Computed values

DFT-r2SCAN predicts that Fe substituting for Ta (7-fold site) in Ta3B4 (Immm) (1 in 15) has a length of lattice vector a of 3.116 angstrom, a unit-cell parameter b of 3.280 angstrom, a lattice constant c of 13.96 angstrom, a ⟨d⟩ from the doped site to its 7 NNs of 2.361 angstrom and a relative variation of the volume per atom of -1.036 %.
HSE12 gives Nb$_5$Se$_4$ (I4/m) a density of electronic states g(E) within roughly 0.4 eV on either side of the Fermi level of 0.351 states/eV per atom.